Simulation summary

We ran r²SCAN+D3(BJ) on tungstenite (WS2) (space group P63/mmc, no. 194) (shear strain of +2.4% between the [11-20] and [1-100] directions) (remark: doubtful) and found that its m_e* is 0.54 m₀. We ran MACE-MPA-0 (machine-learned potential) on the tantalum iridium oxide TaIr3O8 (space group R-3, no. 148) and found that its bulk modulus B is 268 GPa.